tetragonal TiWO4 (I-4m2) by PBEsol → mean density of states in a window of roughly ±0.2 eV centred on E_F 0.304 states/eV per atom, G_Hill 109.8 GPa, Young's modulus E in the Hill approximation 277.4 GPa, single-crystal elastic constant C11 644.4 GPa, single-crystal elastic constant C12 117.7 GPa, single-crystal elastic constant C13 45.72 GPa